Calculated properties

- VMo<sub>2</sub>Si<sub>6</sub> (C222): r²SCAN incompressibility K 205 GPa
- La5ZnSi2 (I4/mcm): r²SCAN incompressibility K 40.1 GPa